monoclinic Rb2LaBiS4 (P2/m), neutral missing S atom (next to 2 Bi and 1 La), 32-atom cell, from the pure elements / SOGGA (remark: doubtful: it includes the strain energy of another functional's geometry) / formation energy: 2.73 eV
monoclinic Cd4Zn2Se5Te (Cm), neutral missing Zn atom (next to 3 Se and 1 Te), 36-atom cell, from the pure elements / r2SCAN+D4 (remark: doubtful: it includes the strain energy of another functional's geometry) / formation energy: 3.47 eV